Calculated properties

crystal & symmetry & system & method & result \\
\hline
Ir$_2$Ni & No. 164 & -2% axial strain in the [11$\bar{2}$0] direction & LDA & D(E) averaged from about 0.2 eV below to about 0.2 eV above E$_F$ 1.315 states/eV per atom; mean Fermi speed 3.869 10⁵ m/s; largest on-site spin moment 0.000 μB \\
A15 V$_3$Ga & - & - & mBEEF & D(E) averaged from about 0.2 eV below to about 0.2 eV above E$_F$ 1.714 states/eV per atom \\
WPt$_2$Cu & No. 123 & (100) in-plane biaxial strain of +0.75% & WC & D(E) averaged from about 0.2 eV below to about 0.2 eV above E$_F$ 0.473 states/eV per atom; mean Fermi speed 5.427 10⁵ m/s \\
TiZr$_2$Ru & No. 139 & - & GAM & D(E) averaged from about 0.2 eV below to about 0.2 eV above E$_F$ 1.080 states/eV per atom \\
Li2AgAs & P63/mmc & - & r²SCAN & D(E) averaged from about 0.2 eV below to about 0.2 eV above E$_F$ 0.045 states/eV per atom \\
Sn$_3$PbSi$_2$ & No. 44 & (100) in-plane biaxial strain of +1.2% & BEEF-vdW & D(E) averaged from about 0.2 eV below to about 0.2 eV above E$_F$ 0.161 states/eV per atom; total energy per atom referenced to zero strain 1.977 meV per atom; mean in-plane stress σ$_∥$ (positive = tensile) 0.742 GPa \\
ZrN & No. 160 & - & optB88-vdW & D(E) averaged from about 0.2 eV below to about 0.2 eV above E$_F$ 0.134 states/eV per atom \\
Ge$_2$S$_2$SeTe & No. 156 & - & r²SCAN+rVV10 & D(E) averaged from about 0.2 eV below to about 0.2 eV above E$_F$ 0.390 states/eV per atom; G$_{VRH}$ 9.92 GPa; Hill-averaged Young's modulus 27.39 GPa; C11 92.29 GPa; C12 72.56 GPa; C13 13.88 GPa \\